Calculations on Ti-for-Si substitution at the coherent TiSi2(C54)(001)/O-terminated SiO2(α-quartz)(0001) interface (most stable site, one antisite atom per 0.59 nm², matched at 1:1 surface cells, rotated by 0.1°, SiO2 strained by -2.9% and -3.4%, with a the shortest axis and c the longest) with r²SCAN (remark: an idealized interface, with no sites tried inside the SiO2) yield a minimum Ti-O distance from the antisite atom of 1.89 Å, a minimum Ti-Si distance from the antisite atom of 2.47 Å, a QTAIM charge of the Ti antisite atom of 1.78 e, a local magnetic moment (Hirshfeld) on the Ti antisite atom of 0.00 Bohr magnetons and a Voronoi-partitioned volume per atom for the Ti antisite atom of 12.4 Å³.